Sn3 on θ-TaN(0001) terminated by a full NH layer in place of the next N, unreacted with the surface
functional: RPBE
remark: the same calculation in r2SCAN+rVV10 missed its lab check; an idealized termination
energy of the heaped or upright form relative to the flat-lying form: -0.17 eV

4-atom rhenium nucleus on the surface of monolayer MoTe2, unreacted with the surface
functional: rev-vdW-DF2
remark: the same calculation in r2SCAN+rVV10 missed its lab check; rests on an intact structure that is metastable against reacting with the surface; the flat form isn't level
energy of the heaped or upright form relative to the flat-lying form: -0.72 eV

Pd_2 on clean Si(100)-p(2×2) with buckled dimers, unreacted with the surface
functional: DFT-PBEsol
remark: the same calculation in r2SCAN+rVV10 missed its lab check; an atom lies within the surface
energy of the heaped or upright form relative to the flat-lying form: 0.82 eV

Sn_6/β-Si3N4(10-10) with surface NH2 and NH densities of 4.5 and 4.5 nm⁻², respectively, unreacted with the surface
functional: DFT-PBEsol
remark: the same calculation in r2SCAN+rVV10 missed its lab check; the flat form isn't level
energy of the heaped or upright form relative to the flat-lying form: -1.48 eV

Ir_n cluster (n = 4) on silylated α-cristobalite SiO2(101) (OSiMe3 coverage 2.4 nm⁻², OH coverage 2.4 nm⁻²), unreacted with the surface
functional: r2SCAN+rVV10
remark: this method missed its lab check; may include a change of the surface itself; an atom lies within the surface; rests on an intact structure that is metastable against reacting with the surface; the flat form isn't level
energy of the heaped or upright form relative to the flat-lying form: 0.33 eV

a 4-atom Nb cluster on monolayer MoSe2, unreacted with the surface
functional: HSE06+D3(BJ)//r2SCAN+rVV10
remark: the same calculation in r2SCAN+rVV10 missed its lab check
energy of the heaped or upright form relative to the flat-lying form: -0.75 eV

Fe_2 on TiN(111):F, with F in all sites of the next N layer, unreacted with the surface
functional: r2SCAN+rVV10
remark: this method missed its lab check; rests on an intact structure that is metastable against reacting with the surface; an idealized termination
energy of the heaped or upright form relative to the flat-lying form: 0.02 eV

Ir(111)-supported In6 cluster, unreacted with the surface
functional: DFT-PBEsol
remark: the same calculation in r2SCAN+rVV10 missed its lab check; a larger cell may hold a lower, longer shape
energy of the heaped or upright form relative to the flat-lying form: 1.04 eV